When SnCu8Sr15O24 (P1, #1) is calculated with r²SCAN+U, the density is 5.54 g/cm³ and the energy above competing phases is 67 meV/atom.

We ran r2SCAN meta-GGA on the (1 1 0) face of ZnCo7Si16 (Fm-3m, #225) (spin polarization neglected) and found that its surface energy is 1.77 J/m2.

We ran r2SCAN meta-GGA on the (0 1 0) face of Cd2PdY (Cmcm, #63) and found that its surface energy is 1.09 J/m2.

We ran r2SCAN meta-GGA on V3CP (Cmcm, #63) and found that its density is 5.81 g/cm³, its energy above competing phases is 11 meV/atom, its cohesive energy is 5.80 eV/atom and its states at Fermi level is 0.69 per eV per atom.

We ran r2SCAN meta-GGA on Bi2Au (C2/c, #15) and found that its energy of formation is 0.04 eV/atom.

We ran r2SCAN meta-GGA on helium at an interstitial site (He_i) in Heusler GaPd2Sc and found that its change of the cell's net moment with one He atom added is 0.00 μB.

We ran RPBE on the (010) surface of Y2Zr5Ir3 (Cmc21) and found that its adsorption energy of H by RPBE is -0.696 eV.

We ran r²SCAN+rVV10 on Mg2Zn3SeS4 (I-4m2) and found that its energy of formation is -1.20 eV/atom.

When the (0 1 0) face of wurtzite-stannite CdCu2GeS4 is calculated with r2SCAN meta-GGA, the semilocal electron affinity is 4.41 eV and the semilocal ionisation energy is 5.22 eV.

When the (100) surface of LiSr4Si4N8F (P4nc) is calculated with r2SCAN meta-GGA (remark: may be polar), the surface energy is 1.63 J/m2.

When β-Ti4Bi2O11 is calculated with a search for surface states (r²SCAN), the calculated gap at the face is 2.50 eV.

When TaDyC2 (R-3m, #166) is calculated with r2SCAN meta-GGA, the density is 11.64 g/cm³, the energy above competing phases is -53 meV/atom and the states at Fermi level is 0.15 per eV per atom.

When MgCo4P12O36 (P1) is calculated with r2SCAN meta-GGA, the density is 3.28 g/cm³, the energy above competing phases is 18 meV/atom, the cohesive energy is 5.24 eV/atom and the states at Fermi level is 0.39 per eV per atom.

When iron at the aluminum position (FeAl) in Al2Cu2Se3S (C2, #5) is calculated with r²SCAN, against HSE06's band edges, the defect's acceptor level, above the valence-band top is 1.29 eV, the defect's deepest level, from the nearer band edge is 1.17 eV, the peak of the defect's emission is 1.19 eV and the defect's classical barrier to capture is 3.33 eV.

When GaY5Se4 (I4/m, #87) is calculated with r2SCAN meta-GGA, the shear modulus is 48 GPa and the Young's modulus is 118 GPa.

We ran r2SCAN meta-GGA on GeSiS3 (P2_1/c, #14) and found that its calculated band gap is 2.55 eV.

When Ti3Al7 (C2/m) is calculated with r2SCAN meta-GGA, the shear modulus is 87 GPa and the Young's modulus is 209 GPa.

When RhGeTe4 (P2/m, #10) is calculated with r²SCAN+rVV10, with faces that a learned potential relaxed and DFT didn't, the formation energy of a 5 nm particle, from slabs that a learned potential relaxed and DFT didn't is -0.136 eV per atom.

We ran r2SCAN meta-GGA on the (2 0 -1) face of AuCu18Sr17P18 (C2, #5) and found that its surface energy is 0.92 J/m2.

When AlTiAu2 (Fm-3m, #225) is calculated with r2SCAN meta-GGA, the bulk modulus is 157 GPa.

We ran RPBE on the (1 0 0) face of rock-salt LaP (Fm-3m, #225) and found that its adsorption energy of H by RPBE is 0.469 eV, its adsorption energy of CO by RPBE is -0.23 eV and its adsorption energy of H less that of CO by RPBE is 0.70 eV.

We ran r2SCAN meta-GGA on the (0 0 1) face of Sn2Cu2Ca (P4/nmm, #129) and found that its surface energy is 0.92 J/m2.

When Ag2S3 (Fdd2, #43) is calculated with r2SCAN meta-GGA, the net moment is 0.00 μB/atom.

When Cu2LaO4 (C2/c, #15) is calculated with r2SCAN meta-GGA, the shear modulus is 52 GPa and the Young's modulus is 140 GPa.